With HSE06@PBE, we obtain for K2SnGeCl6 [Pm, No. 6] (biaxially strained by +1.5% in the (100) plane, cell otherwise fixed) a calculated band gap E_g of 3.88 eV.